First-principles data

tetragonal MgRu₂Al₂ in #127 / r²SCAN / E_f: -0.49 eV per atom
tetragonal Rb₂SnTe₅ in #140 / r2SCAN+rVV10 / E_f: -0.66 eV per atom
Cs4GaCl5 in I4 / r2SCAN+rVV10 / E_f: -1.99 eV per atom
monoclinic CrRu₂ in #12 / r²SCAN / E_f: 0.08 eV per atom